First-principles data

Q: What does r2SCAN meta-GGA give for GaN (P63mc) with Si on 6.25% of the N sites (2.7×10²¹ cm⁻³) (periodic array of neutral dopants, at the undoped r2SCAN lattice, no spin-orbit coupling) (remark: not checked against measurements; the valence band edge is ill-defined)?
A: The computed mean energy of the second-lowest minority-spin impurity band in the gap (above the valence band edge) is 0.92 eV, the computed bottom of the second-lowest minority-spin impurity band in the gap (above the valence band edge) is 0.67 eV, the computed top of the second-lowest minority-spin impurity band in the gap (above the valence band edge) is 2.09 eV, the filling of the second-lowest minority-spin impurity band in the gap is 84 %, the share on Si of the second-lowest minority-spin impurity band in the gap is 23 % and the share on Si's neighbors of the second-lowest minority-spin impurity band in the gap is 30 %.

Task: estimate the DD-PBE0 on HSE06 geometries result for a substitutional As impurity at the Al site in alpha-alumina in R-3c, #167 (charge +1, spin 1/2, about C3 symmetry, nucleus: Al with 6 O at 1.82 to 1.99 Å, 2.86 Å from the atom with the most spin, mean of 3 alike) (remark: this charge is never the stable one; the isotropic part lacks core polarization).
Answer: isotropic ²⁷Al hyperfine coupling a -5.17 MHz and axial ²⁷Al hyperfine coupling b (A∥ = a + 2b) 0.41 MHz

Q: What does HSE06-D3//r2SCAN+rVV10 give for XeF2 on Si(111) whose top Si atoms each carry one H (coverage 0.87 per nm², reacted: split into Xe (unbound), F (on Si) and HF (with H from the surface, unbound), 2 Xe-F bonds opened) (remark: not checked against measurements; other products may be lower)?
A: The reactive adsorption energy from the gas (negative if exothermic) is -5.78 eV.

Q: What does r2SCAN on r2SCAN+rVV10 geometries give for a C atom (in C6H16HfN2; bonded to 3 H and C; C-C 1.52 Å) of the adsorbed product of the step O-H* + O-Hf(NEtMe)3* → (O)2Hf(NEtMe)2* + HNEtMe (earlier: Hf(NEtMe)4 binds at O-H and loses NEtMe as HNEtMe) on hydroxylated m-HfO2(-111) with terminal and bridging OH coverages of 2.3 and 2.3 nm⁻² (θ = 0.76 nm⁻²) (remark: the product may have lower forms)?
A: The Bader charge of C (ground state) is -0.06 e, the Bader charge of C (with the core hole, counting its charge) is -1.14 e and the adsorbate's gain of Bader electrons with the core hole (which overstates the charge transfer) is 0.13.

Q: What does r2SCAN-D4//ωB97X-D3(BJ) give for the reaction NbF5(CO)(g) + e⁻ → NbF5⁺(g) + CO(g) + 2e⁻ (remark: not checked against measurements)?
A: The thermochemical threshold energy at 0 K is 13.55 eV.

Q: What does r2SCAN + spin-orbit coupling + Boltzmann transport with a constant relaxation time give for rhombohedral Mo3Te4 in R-3, #148 (cell and coordinates from the r²SCAN meta-GGA) (remark: the same calculation in r2SCAN missed its lab check on Hall coefficients for a constant mean free path; its Fermi surface is small, so slight doping could change this greatly; the mean Hall coefficient's sign depends on the scattering that is assumed)?
A: The ordinary weak-field Hall coefficient at 295 K (negative if electron-like) (field along a) is -71.3 ×10⁻¹⁰ m³/C, the ordinary weak-field Hall coefficient at 295 K (negative if electron-like) (field along c) is 39.9 ×10⁻¹⁰ m³/C and the ordinary weak-field Hall coefficient at 295 K (negative if electron-like) (averaged over directions) is -34.2 ×10⁻¹⁰ m³/C.

Task: estimate the rev-vdW-DF2 result for SiBr3CH3 adsorbed on the silicon-terminated (021) face of the C49 polymorph of TiSi2 (a axis shortest, b axis longest).
Answer: zero-point energy change on adsorption 0.01 eV, net Bader charge on the adsorbate -0.03 e, work function change on adsorption (one adsorbate per 1.36 nm²) 0.00 eV and highest harmonic wavenumber of the adsorbate 3035 cm-1

Task: estimate the r2SCAN+rVV10//rev-vdW-DF2 result for H2 adsorbed on the Ru(10-15) surface with 2.4 preadsorbed Cp ligands per nm² (in-plane cell area 1.69 nm²) (remark: the same calculation in rev-vdW-DF2 missed its lab check on clean surfaces; it may split as it lands; the search may have missed a lower arrangement of the layer; the clean surface's cell may differ in width).
Answer: change in adsorption energy from the clean surface (positive if weaker) 0.06 eV

Task: estimate the HSE06 + a hydrogenic model with r2SCAN's band mass result for Bi at a substitutional site in diamond-cubic germanium in Fd-3m, #227 (remark: an unsure finite-size correction; spin-orbit coupling matters here, and is left out; too shallow, from the light mass at Γ; this method missed its lab check).
Answer: transition level above valence band (+1/0) 0.76 eV and transition level below conduction band (+1/0) 0.00 eV
In experiments on Ge (Fd-3m), the defect level below the conduction band is 0.012 eV (for Bi, donor) and the defect level below the conduction band is 12.75 meV, or 0.01275 eV (for Bi, donor, 1s(A1) ground state).

Q: What does HSE06 hybrid DFT give for a H interstitial adjacent to a substitutional B impurity at the Si site in α-quartz silica in P3_221, #154 (charge -1, spin 1/2, about C1 symmetry, nucleus: O with 1 B at 1.47 Å and 1 Si at 1.58 Å, 2.35 Å from the atom with the most spin) (remark: this charge is never the stable one)?
A: The net p spin on the atom (in its PAW sphere) is 0.027 electrons.

Task: estimate the DD-PBE0 result for a peroxide-type STH defect (q = +2) in a-Ga2O3 (within a few Å of an O site at EV, original Ga–O bond distances 1.78/1.92/1.94 Å, EF = EC, relative to the defect-free film) (remark: a learned potential made the glass; not checked against measurements, and a related check on crystals missed; one site in one model).
Answer: formation energy (charge +2) 5.57 eV

Task: estimate the DFT (PBEsol) result for hexagonal Rh6Sn4B in P6_3/mmc, #194 (cell and coordinates from the r²SCAN meta-GGA).
Answer: product ρλ of resistivity and mean free path (constant mean free path, along a) 49.3 ×10⁻¹⁶ Ω m², product ρλ of resistivity and mean free path (constant mean free path, along c) 22.0 ×10⁻¹⁶ Ω m² and product ρλ of resistivity and mean free path (constant mean free path, from the conductivity's mean over directions) 34.9 ×10⁻¹⁶ Ω m²